Simulation summary

r2SCAN predicts that GaAlSb2 in P-4m2 has a computed band gap of 0.74 eV. HSE06 gives BiInTeO6 in P-31c a computed band gap of 3.34 eV.